Crystal  System  Functional  Remark  Result
Ga$_{2}$O$_{3}$ in the amorphous phase  Ga atom (neighbours O at 1.84, 1.88, 1.92 and 1.99 Å; nearest metal Ga at 2.72 Å; 1.82 Å from the defect) at an O vacancy holding one H (charge 0; as H on metal; the missing O was bonded to 3 Ga; nearest metals Ga at 1.8 Å, Ga at 1.8 Å, Ga at 2.5 Å, Ga at 3.1 Å and Ga at 3.4 Å)  LAK on r²SCAN geometries  not checked against measurements; a learned potential made the glass; the isotropic part lacks core polarization; this form is never the stable one in HSE06  isotropic ⁶⁹Ga hyperfine coupling 338 MHz; principal ⁶⁹Ga hyperfine value (smallest in size) 313 MHz; principal ⁶⁹Ga hyperfine value (middle in size) 316 MHz; principal ⁶⁹Ga hyperfine value (largest in size) 386 MHz
non-crystalline In–Ga–Zn oxide with [In]:[Ga]:[Zn] = 1:3:2  Ga atom (neighbours O at 1.78, 1.80 and 1.86 Å; nearest metal Ga at 2.97 Å; 1.76 Å from the defect) at an O vacancy (charge +1; the missing O was bonded to 1 In and 3 Ga; nearest metals Ga at 1.6 Å, Ga at 1.8 Å, Ga at 2.3 Å, In at 2.4 Å and Ga at 3.2 Å)  r²SCAN  not checked against measurements; a learned potential made the glass; this method's Ga and In couplings were 30 to 70% too small in two measured radicals; the isotropic part lacks core polarization; this form is never the stable one in HSE06  isotropic ⁶⁹Ga hyperfine coupling 599 MHz; principal ⁶⁹Ga hyperfine value (smallest in size) 548 MHz; principal ⁶⁹Ga hyperfine value (middle in size) 551 MHz; principal ⁶⁹Ga hyperfine value (largest in size) 698 MHz
amorphous Ga-Zn oxide (Ga:Zn = 1:1)  Ga atom (neighbours O at 1.85, 1.90 and 1.90 Å; nearest metal Zn at 2.89 Å; 1.77 Å from the defect) with the most spin in its sphere at an O vacancy (charge +1; the missing O was bonded to 2 Ga and 2 Zn; nearest metals Ga at 1.8 Å, Ga at 1.8 Å, Zn at 2.3 Å, Zn at 2.4 Å and Zn at 3.5 Å)  LAK on r²SCAN geometries  not checked against measurements; a learned potential made the glass; the isotropic part lacks core polarization; this form is never the stable one in HSE06  isotropic ⁶⁹Ga hyperfine coupling 1977 MHz; principal ⁶⁹Ga hyperfine value (smallest in size) 1912 MHz; principal ⁶⁹Ga hyperfine value (middle in size) 1915 MHz; principal ⁶⁹Ga hyperfine value (largest in size) 2104 MHz
amorphous Ga-Zn oxide (Ga:Zn = 5:1)  Ga atom (neighbours O at 1.82, 1.83, 1.84 and 1.87 Å; nearest metal Ga at 3.08 Å; 4.81 Å from the defect) at an O vacancy (charge +1; the missing O was bonded to 2 Ga and 1 Zn; nearest metals Ga at 1.8 Å, Zn at 2.0 Å, Ga at 2.7 Å, Ga at 3.2 Å and Ga at 3.7 Å)  r²SCAN  not checked against measurements; a learned potential made the glass; this method's Ga and In couplings were 30 to 70% too small in two measured radicals; the isotropic part lacks core polarization; this form is never the stable one in HSE06  isotropic ⁶⁹Ga hyperfine coupling 61.3 MHz; principal ⁶⁹Ga hyperfine value (smallest in size) 59.4 MHz; principal ⁶⁹Ga hyperfine value (middle in size) 59.9 MHz; principal ⁶⁹Ga hyperfine value (largest in size) 64.7 MHz
amorphous InGaZnO$_{4}$ with a low mass density of 4.75 g cm⁻³  Ga atom (neighbours O at 1.83, 1.85 and 1.89 Å; nearest metal Ga at 2.90 Å; 1.66 Å from the defect) with the most spin in its sphere at an O vacancy (charge +1; the missing O was bonded to 2 Ga and 1 Zn; nearest metals Ga at 1.7 Å, Ga at 1.9 Å, Zn at 2.3 Å, Ga at 3.6 Å and In at 3.8 Å)  HSE06 on r²SCAN geometries  not checked against measurements; a learned potential made the glass; this method's Ga and In couplings were 30 to 70% too small in two measured radicals; the isotropic part lacks core polarization; this form is never the stable one in HSE06  isotropic ⁶⁹Ga hyperfine coupling 1057 MHz; principal ⁶⁹Ga hyperfine value (smallest in size) 1005 MHz; principal ⁶⁹Ga hyperfine value (middle in size) 1007 MHz; principal ⁶⁹Ga hyperfine value (largest in size) 1160 MHz
amorphous In-Ga oxide (In:Ga = 1:5)  metal with the most spin at interstitial H (charge 0; with a neutral H atom or a hole on O)  LAK on r²SCAN geometries  not checked against measurements; a learned potential made the glass; the isotropic part lacks core polarization; such forms are almost never the stable ones; most sites aren't minima in HSE06  isotropic ⁶⁹Ga hyperfine coupling (mean over 5 sites where that is Ga) -92.0 MHz; isotropic ⁶⁹Ga hyperfine coupling (lowest of 5 sites where that is Ga) -138 MHz; isotropic ⁶⁹Ga hyperfine coupling (highest of 5 sites where that is Ga) 16.0 MHz; scatter (1σ) of the isotropic ⁶⁹Ga hyperfine coupling (over 5 sites where that is Ga) 63.0 MHz
amorphous Ga-Zn-O with Ga:Zn = 2:1  Ga atom (neighbours O at 1.82, 1.82, 1.89 and 2.02 Å; nearest metal Zn at 2.84 Å; 4.64 Å from the defect) at an O vacancy holding one H (charge 0; as H on metal; the missing O was bonded to 2 Ga and 1 Zn; nearest metals Ga at 1.8 Å, Ga at 2.1 Å, Zn at 2.4 Å, Ga at 3.6 Å and Ga at 3.6 Å)  r²SCAN  not checked against measurements; a learned potential made the glass; it may ionize in a larger cell; this method's Ga and In couplings were 30 to 70% too small in two measured radicals; the isotropic part lacks core polarization; this form is never the stable one in HSE06  isotropic ⁶⁹Ga hyperfine coupling 207 MHz; principal ⁶⁹Ga hyperfine value (smallest in size) 203 MHz; principal ⁶⁹Ga hyperfine value (middle in size) 204 MHz; principal ⁶⁹Ga hyperfine value (largest in size) 213 MHz
non-crystalline In–Ga–Zn oxide with [In]:[Ga]:[Zn] = 1:4:1  Ga atom (neighbours O at 1.85, 1.89 and 1.89 Å; nearest metal Ga at 2.96 Å; 1.71 Å from the defect) with the most spin in its sphere at an O vacancy (charge +1; the missing O was bonded to 1 In and 2 Ga; nearest metals Ga at 1.7 Å, In at 2.2 Å, Ga at 2.7 Å, In at 3.4 Å and Ga at 3.4 Å)  HSE06 on r²SCAN geometries  not checked against measurements; a learned potential made the glass; this method's Ga and In couplings were 30 to 70% too small in two measured radicals; the isotropic part lacks core polarization; this form is never the stable one in HSE06  isotropic ⁶⁹Ga hyperfine coupling 2437 MHz; principal ⁶⁹Ga hyperfine value (smallest in size) 2374 MHz; principal ⁶⁹Ga hyperfine value (middle in size) 2379 MHz; principal ⁶⁹Ga hyperfine value (largest in size) 2557 MHz
amorphous Ga-Zn-O with Ga:Zn = 1:2  Ga atom (neighbours O at 1.81, 1.84, 1.90 and 1.95 Å; nearest metal Zn at 2.79 Å; 4.5 Å from the defect) at an O vacancy holding one H (charge 0; as H on metal; the missing O was bonded to 1 Ga and 3 Zn; nearest metals Ga at 1.8 Å, Zn at 2.1 Å, Zn at 2.2 Å, Zn at 3.0 Å and Ga at 3.3 Å)  HSE06 on r²SCAN geometries  not checked against measurements; a learned potential made the glass; this method's Ga and In couplings were 30 to 70% too small in two measured radicals; the isotropic part lacks core polarization; this form is never the stable one in HSE06  isotropic ⁶⁹Ga hyperfine coupling 42.0 MHz; principal ⁶⁹Ga hyperfine value (smallest in size) 40.4 MHz; principal ⁶⁹Ga hyperfine value (middle in size) 40.6 MHz; principal ⁶⁹Ga hyperfine value (largest in size) 44.9 MHz
non-crystalline In–Ga–Zn oxide with [In]:[Ga]:[Zn] = 3:2:1  Ga atom (neighbours O at 1.85, 1.86 and 1.86 Å; nearest metal In at 2.89 Å; 1.96 Å from the defect) with the most spin in its sphere at an O vacancy holding one H (charge 0; as H on metal; the missing O was bonded to 1 In, 2 Ga and 1 Zn; nearest metals In at 1.8 Å, Ga at 2.0 Å, Zn at 2.2 Å, Ga at 2.5 Å and Ga at 3.5 Å)  r²SCAN  not checked against measurements; a learned potential made the glass; it may ionize in a larger cell; this method's Ga and In couplings were 30 to 70% too small in two measured radicals; the isotropic part lacks core polarization; this form is never the stable one in HSE06  isotropic ⁶⁹Ga hyperfine coupling 1207 MHz; principal ⁶⁹Ga hyperfine value (smallest in size) 1157 MHz; principal ⁶⁹Ga hyperfine value (middle in size) 1159 MHz; principal ⁶⁹Ga hyperfine value (largest in size) 1305 MHz
amorphous In-Ga-Zn oxide (In:Ga:Zn = 2:3:1)  Ga atom (neighbours O at 1.82, 1.83 and 1.86 Å; nearest metal Ga at 3.03 Å; 1.84 Å from the defect) with the most spin in its sphere at an O vacancy (charge +1; the missing O was bonded to 1 In and 2 Ga; nearest metals Ga at 1.8 Å, In at 1.9 Å, Ga at 2.8 Å, Ga at 3.2 Å and Ga at 3.6 Å)  r²SCAN  not checked against measurements; a learned potential made the glass; this method's Ga and In couplings were 30 to 70% too small in two measured radicals; the isotropic part lacks core polarization; this form is never the stable one in HSE06  isotropic ⁶⁹Ga hyperfine coupling 1088 MHz; principal ⁶⁹Ga hyperfine value (smallest in size) 1031 MHz; principal ⁶⁹Ga hyperfine value (middle in size) 1033 MHz; principal ⁶⁹Ga hyperfine value (largest in size) 1200 MHz
amorphous In-Ga-Zn oxide (In:Ga:Zn = 1:2:1)  Ga atom (neighbours O at 1.83, 1.86 and 1.86 Å; nearest metal In at 2.98 Å; 1.68 Å from the defect) at an O vacancy (charge +1; the missing O was bonded to 1 In and 2 Ga; nearest metals Ga at 1.7 Å, In at 1.8 Å, Ga at 2.8 Å, Zn at 3.3 Å and Ga at 3.4 Å)  HSE06 on r²SCAN geometries  not checked against measurements; a learned potential made the glass; this method's Ga and In couplings were 30 to 70% too small in two measured radicals; the isotropic part lacks core polarization; this form is never the stable one in HSE06  isotropic ⁶⁹Ga hyperfine coupling 1141 MHz; principal ⁶⁹Ga hyperfine value (smallest in size) 1083 MHz; principal ⁶⁹Ga hyperfine value (middle in size) 1085 MHz; principal ⁶⁹Ga hyperfine value (largest in size) 1254 MHz
amorphous In-Ga-Zn oxide (In:Ga:Zn = 1:3:6)  Ga atom (neighbours O at 1.80, 1.83, 1.88 and 1.90 Å; nearest metal Zn at 3.11 Å; 4.53 Å from the defect) at an O vacancy (charge +1; the missing O was bonded to 1 Ga and 3 Zn; nearest metals Zn at 1.7 Å, Zn at 2.0 Å, Zn at 2.6 Å, Ga at 2.7 Å and Ga at 3.4 Å)  HSE06 on r²SCAN geometries  not checked against measurements; a learned potential made the glass; this method's Ga and In couplings were 30 to 70% too small in two measured radicals; the isotropic part lacks core polarization; this form is never the stable one in HSE06  isotropic ⁶⁹Ga hyperfine coupling 33.6 MHz; principal ⁶⁹Ga hyperfine value (smallest in size) 31.5 MHz; principal ⁶⁹Ga hyperfine value (middle in size) 31.6 MHz; principal ⁶⁹Ga hyperfine value (largest in size) 37.7 MHz
non-crystalline In–Ga–Zn oxide with [In]:[Ga]:[Zn] = 3:1:2  Ga atom (neighbours O at 1.78, 1.86 and 1.88 Å; nearest metal Zn at 2.68 Å; 1.92 Å from the defect) with the most spin in its sphere at an O vacancy (charge +1; the missing O was bonded to 1 In, 1 Ga and 2 Zn; nearest metals Ga at 1.9 Å, Zn at 2.0 Å, Zn at 2.4 Å, In at 2.6 Å and In at 3.4 Å)  LAK on r²SCAN geometries  not checked against measurements; a learned potential made the glass; the isotropic part lacks core polarization; this form is never the stable one in HSE06  isotropic ⁶⁹Ga hyperfine coupling 908 MHz; principal ⁶⁹Ga hyperfine value (smallest in size) 845 MHz; principal ⁶⁹Ga hyperfine value (middle in size) 854 MHz; principal ⁶⁹Ga hyperfine value (largest in size) 1025 MHz